First-principles data

According to r²SCAN, Y2Hf4Ga3N3 (space group Cmcm) has a formation energy per atom of -1.27 eV atom⁻¹.